First-principles data

Calculations on a free-standing 2D crystal of ordered CdSe0.5S0.5 with rev-vdW-DF2 yield a theoretical band-gap energy of 0.36 eV.

Calculations on CdAl2Se4 in Fd-3m, cubic with SCAN yield an E_form of -0.89 eV per atom.

With PBE, we obtain for In3PSb2 in I-4m2, tetragonal (+0.5% biaxial strain in the (001) plane) (remark: without LO-TO splitting) an ω_max(Γ) of 258 cm-1.

Calculations on ordered Ti0.5Zr0.5N in P-6m2, hexagonal (+3% biaxial strain in the (10-10) plane, other dimensions held) with PBE yield a theoretical band-gap energy of 0.00 eV.